diamond cubic Si (space group Fd-3m), Ga on Si's site next to interstitial Mn, charge +1, spin 5/2, about C3v symmetry, nucleus: Si with 4 Si at 2.36 to 2.42 Å and 1 Mn at 2.82 Å, 2.82 Å from the atom with the most spin, mean of 3 alike by DD-PBE0 on HSE06 geometries (remark: the isotropic part lacks core polarization) => isotropic ²⁹Si hyperfine coupling a -4.09 MHz, axial ²⁹Si hyperfine coupling b (A∥ = a + 2b) -0.99 MHz
surface reaction AlH3I* → AlH2I* + H* on aluminum-terminated D023-ZrAl3(110) by r2SCAN+rVV10//rev-vdW-DF2 (remark: the same calculation in rev-vdW-DF2 missed its lab check) => activation barrier from the adsorbed reactant 0.10 eV